DFT results

Calculations on GdLu(PO$_4$)$_2$ (I$\bar{4}$m2) with DFT-r2SCAN yield an energy separation to the next conduction band of the same spin of 0.00 eV, an energy separation to the opposite-spin conduction band minimum of 1.29 eV, a m$_h$* of 3.4 m_0, a hole density-of-states effective mass of 4.6 m_0, a N$_V$ (300 K) of 2.5e+20 cm⁻³ and a VB1–VB2 splitting in the spin channel of the VBM of 0.00 eV.

Calculations on SrCoF$_4$ (I4$_1$/a) with r2SCAN+U yield an energy separation to the next conduction band of the same spin of 0.00 eV, a hole density-of-states effective mass of 44 m_0, a N$_V$ (300 K) of 7.4e+21 cm⁻³ and a VB1–VB2 splitting in the spin channel of the VBM of 0.10 eV.

Calculations on Gd2MgGeO6 (R-3) with DFT-r2SCAN yield an energy separation to the next conduction band of the same spin of 0.00 eV, a m$_h$* of 2.3 m_0, a hole density-of-states effective mass of 7.9 m_0, a N$_V$ (300 K) of 5.5e+20 cm⁻³ and a VB1–VB2 splitting in the spin channel of the VBM of 0.15 eV.

With DFT-r2SCAN, we obtain for Gd$_2$(BO$_3$)F$_3$ (P2$_1$/c) an energy separation to the next conduction band of the same spin of 0.00 eV, a m$_h$* of 7.7 m_0, a hole density-of-states effective mass of 8.0 m_0, a N$_V$ (300 K) of 5.7e+20 cm⁻³ and a VB1–VB2 splitting in the spin channel of the VBM of 0.02 eV.